{"compound": "3C-SiC", "space_group": "F-43m", "system": "Mg on Si's site, in its lowest form at each charge", "method": "r2SCAN meta-GGA", "remark": "not checked against measurements", "lowest principal value of the elastic dipole (positive if it expands the crystal) (charge -1, Fermi level at the valence band top) [eV]": 6.4, "middle principal value of the elastic dipole (positive if it expands the crystal) (charge -1, Fermi level at the valence band top) [eV]": 13.0, "highest principal value of the elastic dipole (positive if it expands the crystal) (charge -1, Fermi level at the valence band top) [eV]": 13.0}
{"compound": "monoclinic hafnia", "system": "Mg in an interstitial position (Mg_i), at the global minimum of its migration energy profile", "method": "HSE06 hybrid DFT", "remark": "a rival form or path lies close; not checked against measurements", "lowest principal value of the elastic dipole (positive if it expands the crystal) (charge +2, Fermi level at the valence band top) [eV]": -1.3, "middle principal value of the elastic dipole (positive if it expands the crystal) (charge +2, Fermi level at the valence band top) [eV]": 10.5, "highest principal value of the elastic dipole (positive if it expands the crystal) (charge +2, Fermi level at the valence band top) [eV]": 18.1}
{"compound": "wurtzite gallium(III) nitride", "system": "N-site P next to H in an interstitial position (P_N–H_i), ground-state configuration in each charge state", "method": "r2SCAN meta-GGA", "remark": "not checked against measurements", "lowest principal value of the elastic dipole (positive if it expands the crystal) (charge +1, Fermi level at the valence band top) [eV]": 20.6, "middle principal value of the elastic dipole (positive if it expands the crystal) (charge +1, Fermi level at the valence band top) [eV]": 25.2, "highest principal value of the elastic dipole (positive if it expands the crystal) (charge +1, Fermi level at the valence band top) [eV]": 30.3}
{"compound": "silicon-I", "system": "substitutional Al atom next to a substitutional Ga atom (Al_Si–Ga_Si), ground-state configuration in each charge state", "method": "HSE06 hybrid DFT", "lowest principal value of the elastic dipole (positive if it expands the crystal) (charge -1, Fermi level at the valence band top) [eV]": 0.8, "middle principal value of the elastic dipole (positive if it expands the crystal) (charge -1, Fermi level at the valence band top) [eV]": 8.0, "highest principal value of the elastic dipole (positive if it expands the crystal) (charge -1, Fermi level at the valence band top) [eV]": 8.0}
{"compound": "wurtzite aluminum nitride", "space_group": "No. 186", "system": "Na in an interstitial position (Na_i), at the global minimum of its migration energy profile", "method": "r2SCAN meta-GGA", "remark": "depends on the cell's size; not checked against measurements", "lowest principal value of the elastic dipole (positive if it expands the crystal) (charge +1, Fermi level at the valence band top) [eV]": 11.6, "middle principal value of the elastic dipole (positive if it expands the crystal) (charge +1, Fermi level at the valence band top) [eV]": 11.6, "highest principal value of the elastic dipole (positive if it expands the crystal) (charge +1, Fermi level at the valence band top) [eV]": 15.9}
{"compound": "IGZO", "space_group": "No. 10", "system": "Ga-site Cr (Cr_Ga), ordered cations, ground-state configuration in each charge state", "method": "HSE06 hybrid DFT", "remark": "the supercell may bias an open shell's anisotropy; not checked against measurements", "lowest principal value of the elastic dipole (positive if it expands the crystal) (charge 0) [eV]": -0.6, "middle principal value of the elastic dipole (positive if it expands the crystal) (charge 0) [eV]": -0.2, "highest principal value of the elastic dipole (positive if it expands the crystal) (charge 0) [eV]": 4.3}
{"compound": "beta-gallium(III) oxide", "system": "C in an interstitial position (C_i), ground-state configuration in each charge state", "method": "r2SCAN meta-GGA", "remark": "not checked against measurements", "lowest principal value of the elastic dipole (positive if it expands the crystal) (charge 0) [eV]": 9.2, "middle principal value of the elastic dipole (positive if it expands the crystal) (charge 0) [eV]": 13.3, "highest principal value of the elastic dipole (positive if it expands the crystal) (charge 0) [eV]": 23.6}